Computed values

DFT (LDA) predicts that a neutral vacancy on the arsenic sublattice (site 3 of 3) in ordered Ga0.4Al0.6As0.6Sb0.4 [Cm] (30-atom supercell, referenced to the pure elements) (remark: doubtful: it includes the strain energy of another functional's geometry) has a formation energy of 3.14 eV. DFT (PBE) predicts that a neutral Ti-on-Pb antisite in Pb2HfTiO6 [Pmm2] (30-atom cell, from the pure elements) (remark: doubtful: it includes the strain energy of another functional's geometry) has a formation energy of -1.26 eV. DFT (PBEsol) predicts that neutral antimony on the arsenic site (site 1 of 2) in Mg6As2BiSb [C2] (30-atom supercell, referenced to the pure elements) (remark: doubtful: it includes the strain energy of another functional's geometry) has a formation energy of 0.77 eV. DFT (PBE) gives neutral tin on the silicon site (next to 3 Si and 1 Sn) in ordered Sn0.25Si0.75 [R3m] (Si-rich environment, 28 atoms per supercell) a formation energy of -0.63 eV. r2SCAN+D3(BJ)-ATM predicts that neutral interstitial nitrogen in anatase-type IrO2 (O-rich environment, 30 atoms per supercell) (remark: doubtful: it includes the strain energy of another functional's geometry) has a formation energy of 2.00 eV. TPSS predicts that a neutral vacancy on the bismuth sublattice in YRuBi [F-43m] (24-atom supercell, referenced to the pure elements) (remark: doubtful: it includes the strain energy of another functional's geometry) has a formation energy of 3.26 eV. DFT (r2SCAN) predicts that a neutral vacancy on the hafnium sublattice (next to 4 P and 4 Si) in Hf2Si2PI [P4mm] (24-atom supercell, referenced to the pure elements) (remark: doubtful: it includes the strain energy of another functional's geometry) has a formation energy of 5.62 eV. DFT (r2SCAN) gives neutral iron on the platinum site in PtCoFe6 [R-3m] (32-atom supercell, referenced to the pure elements) (remark: doubtful: it includes the strain energy of another functional's geometry) a formation energy of 0.37 eV. rSCAN gives neutral interstitial carbon in MnS [R-3m] (Mn-rich environment, 28 atoms per supercell) (remark: doubtful: it includes the strain energy of another functional's geometry) a formation energy of 4.17 eV. PBE+D3(BJ) predicts that a neutral Zn-on-Sn antisite in SnZnSe2 [R3m] (28-atom cell, from the pure elements) has a formation energy of 0.19 eV. PBE+D3(BJ) gives a neutral vacancy on the gallium sublattice (next to 1 Ga and 3 Se) in ordered GaTe0.5Se0.5 [P63mc] (72-atom supercell, referenced to the pure elements) (remark: doubtful) a formation energy of 1.90 eV. DFT (LDA) gives a neutral vacancy on the nitrogen sublattice in Ca2ZnN2 [I4/mmm] (25-atom supercell, referenced to the pure elements) (remark: doubtful: it includes the strain energy of another functional's geometry) a formation energy of 2.16 eV. DFT (PBEsol) gives a neutral Cu vacancy (site 2 of 4) in Mg3Cu5 [C222] (32-atom cell, Mg-rich) a formation energy of 0.67 eV. DFT (PBE) gives a neutral vacancy on the nitrogen sublattice (next to 4 Ge) in ordered Ge2.5Si0.5N4 [R-3m] (28-atom supercell, referenced to the pure elements) (remark: doubtful: it includes the strain energy of another functional's geometry) a formation energy of 2.22 eV. PET-MAD-S 1.6 (machine-learned potential) predicts that a neutral H interstitial in BC2As [Pmm2] (under +1% of biaxial strain in the (100) plane, 32-atom cell, from the pure elements) has a formation energy of 0.26 eV. PET-OMat-S (machine-learned potential) gives a neutral Cs-on-Rb antisite in CsRb [P4/mmm] (32-atom cell, Cs-rich) (remark: doubtful: it relaxed to a cell whose proportions differ from the given one's by over 8%) a formation energy of -0.01 eV.